Simulation summary

Crystal; Space group; Method; Colour CIELAB (L*); Colour CIELAB (a*); Colour CIELAB (b*); Colour CIELAB (C*)
Mg3PdPt2In3; P-62m; DFT (r2SCAN); 89; -4; 15; 16
La2Rh3AuSn4; P-4m2; DFT (r2SCAN); 75; -4; 11; 12
Y8C3Se4S; R-3m; DFT (r2SCAN); 61; -3; 6; 7
BaMgRhAl2; P4/mmm; DFT (r2SCAN); 72; 0.00; -5; 5